Computed values

Calculations on BaMgC2O6 in R-3m (+2.25% biaxial strain in the (10-10) plane, other dimensions held) with r2SCAN meta-GGA yield a hole conductivity effective mass (directional harmonic mean) of 1.943 m_0.